formula & case & functional & remark & enthalpy at 298 K with respect to the infinitely separated reactants [kJ mol⁻¹] \\
\hline
product complex for the gas-phase protonolysis reaction RhCl3 + HBr → RhBrCl2 + HCl & singlet & ωB97M-V//ωB97X-D3(BJ) & not checked against measurements; a ground state's spin is unsure & -74.3 \\